Computed values

Q: What does r2SCAN give for monoclinic CrTa4NbB6 [P2/m, no. 10]?
A: The cell volume per atom is 11.6 Å^3/atom.